Formula & Symmetry & Case & Method & Remark & Result \\
\hline
TaScMg$_{2}$O$_{6}$ & #146 & neutral missing Sc atom, 40-atom cell & r2SCAN+D3(BJ) & - & net magnetic moment of the simulation cell (spin only) 3 Bohr magnetons; largest local magnetic moment (spin contribution) 0.721 Bohr magnetons \\
CdV$_{2}$Br$_{6}$ & - & neutral missing Br atom (next to 3 V) in a sheet, 27-atom cell & DFT (LDA) & not the ground state & net magnetic moment of the simulation cell (spin only) 19 Bohr magnetons; largest local magnetic moment (spin contribution) 3.068 Bohr magnetons \\
pyrite-type MgO$_{2}$ & - & Ir at the Mg position, 1 in 8 & DFT-PBEsol & - & net magnetic moment of the simulation cell (spin only) 0.999 Bohr magnetons; largest local magnetic moment (spin contribution) 0.077 Bohr magnetons \\
SnHf$_{2}$S$_{4}$Se$_{2}$ & #164 & P at the Se position, 1 in 8 & rVV10 & doubtful: the moment doesn't fit the electron count, so bands are partly filled on this k-mesh & net magnetic moment of the simulation cell (spin only) 0.778 Bohr magnetons; largest local magnetic moment (spin contribution) 0.150 Bohr magnetons \\
VOF$_{2}$ & #34 & S at the O position, 1 in 8 & optPBE-vdW & - & net magnetic moment of the simulation cell (spin only) 7.998 Bohr magnetons; largest local magnetic moment (spin contribution) 1.150 Bohr magnetons \\
wurtz-stannite CdCu$_{2}$SiS$_{4}$ & - & Rh at the Cd position, 1 in 4 & DFT-PBEsol & - & net magnetic moment of the simulation cell (spin only) 1 Bohr magnetons; largest local magnetic moment (spin contribution) 0.490 Bohr magnetons \\
Cd$_{6}$SSe$_{2}$Te$_{3}$ & #8 & Sb at the Te position (site 2 of 3), 16.7% Sb & r2SCAN+D4 & doubtful & net magnetic moment of the simulation cell (spin only) 0.333 Bohr magnetons; largest local magnetic moment (spin contribution) 0.097 Bohr magnetons \\
Nb$_{6}$Mg$_{3}$O$_{11}$ & #164 & Mo at the Mg position (4-fold site), 1 in 6 & PBEsol+U & doubtful: the moment doesn't fit the electron count, so bands are partly filled on this k-mesh & net magnetic moment of the simulation cell (spin only) 2.419 Bohr magnetons; largest local magnetic moment (spin contribution) 2.200 Bohr magnetons \\
InCuTe$_{2}$ & #122 & Ga at the Cu position, 1 in 8 & PBE0 & doubtful & net magnetic moment of the simulation cell (spin only) 0.000 Bohr magnetons \\
La$_{2}$Si$_{2}$O$_{7}$ & #12 & F at the O position (site 1 of 3), 1 in 21 & DFT-PBEsol & doubtful & net magnetic moment of the simulation cell (spin only) 0.485 Bohr magnetons; largest local magnetic moment (spin contribution) 0.042 Bohr magnetons \\
OsRbCsO$_{4}$ & #82 & Ca at the Rb position, 1 in 4 & DFT (LDA) & - & net magnetic moment of the simulation cell (spin only) 0.914 Bohr magnetons; largest local magnetic moment (spin contribution) 0.128 Bohr magnetons \\
GaIn$_{6}$PAs$_{6}$ & #8 & Sn at the As position (site 2 of 6), 1 in 18 & DFT-PBEsol & doubtful: the moment doesn't fit the electron count, so bands are partly filled on this k-mesh & net magnetic moment of the simulation cell (spin only) 0.591 Bohr magnetons; largest local magnetic moment (spin contribution) 0.063 Bohr magnetons \\
Ni$_{2}$GeO$_{4}$ & #227 & Au at the Ni position, 1 in 8 & DFT-PBEsol & doubtful: the moment doesn't fit the electron count, so bands are partly filled on this k-mesh & net magnetic moment of the simulation cell (spin only) 14.38 Bohr magnetons; largest local magnetic moment (spin contribution) 1.565 Bohr magnetons \\
tetragonal PtS & - & Ta at the Pt position, 1 in 16 & r2SCAN+rVV10 & doubtful: the moment doesn't fit the electron count, so bands are partly filled on this k-mesh & net magnetic moment of the simulation cell (spin only) 2.255 Bohr magnetons; largest local magnetic moment (spin contribution) 0.851 Bohr magnetons \\
WAlLaO$_{6}$ & #149 & Ti at the La position, 1 in 6 & DFT-PBEsol & - & net magnetic moment of the simulation cell (spin only) 1 Bohr magnetons; largest local magnetic moment (spin contribution) 0.420 Bohr magnetons \\
orthorhombic Hf$_2$IrO$_8$W & Cmmm & $\mathrm{B_{i}}^{0}$ center, supercell of 24 atoms & MGGAC & doubtful: a missing or small moment may come from starting with too little spin, or none & net magnetic moment of the simulation cell (spin only) 0.004 Bohr magnetons; largest local magnetic moment (spin contribution) 0.003 Bohr magnetons \\
Al$_{5}$In$_{2}$As$_{5}$Sb$_{2}$ & #8 & neutral missing Sb atom (site 2 of 2), 42-atom cell & DFT-PBEsol & doubtful: the moment doesn't fit the electron count, so bands are partly filled on this k-mesh & net magnetic moment of the simulation cell (spin only) 0.778 Bohr magnetons; largest local magnetic moment (spin contribution) 0.075 Bohr magnetons \\
InScTe$_{3}$ & #9 & Mn at the Sc position, 1 in 6 & DFT-r2SCAN & doubtful: the moment doesn't fit the electron count, so bands are partly filled on this k-mesh & net magnetic moment of the simulation cell (spin only) 4.143 Bohr magnetons; largest local magnetic moment (spin contribution) 4.325 Bohr magnetons \\
MnLiCsTe$_{2}$ & #119 & neutral interstitial Li, 45-atom cell & DFT-PBEsol & not the ground state & net magnetic moment of the simulation cell (spin only) 44 Bohr magnetons; largest local magnetic moment (spin contribution) 4.298 Bohr magnetons \\
HfZrS3Te & P2/m & Sb substituting for Hf (4-fold site), 1 in 4 & N12 & doubtful & net magnetic moment of the simulation cell (spin only) 0.075 Bohr magnetons; largest local magnetic moment (spin contribution) 0.008 Bohr magnetons \\
SnHf$_{4}$S$_{3}$Se$_{7}$ & #156 & In at the Hf position (site 2 of 4), 1 in 12 & r2SCAN+rVV10 & doubtful & net magnetic moment of the simulation cell (spin only) 0.242 Bohr magnetons; largest local magnetic moment (spin contribution) 0.049 Bohr magnetons \\
thortveitite-type In$_{2}$Si$_{2}$O$_{7}$ & - & Ga at the Si position, 1 in 8 & MGGAC & - & net magnetic moment of the simulation cell (spin only) 1.022 Bohr magnetons; largest local magnetic moment (spin contribution) 0.394 Bohr magnetons \\
TiBaO$_{3}$ & #38 & Au at the Ti position, 1 in 6 & DFT-PBEsol & - & net magnetic moment of the simulation cell (spin only) 1 Bohr magnetons; largest local magnetic moment (spin contribution) 0.349 Bohr magnetons \\
ZrFeBr$_{6}$ & #12 & S at the Br position (site 2 of 2), 1 in 24 & r2SCAN+rVV10 & - & net magnetic moment of the simulation cell (spin only) 0.999 Bohr magnetons \\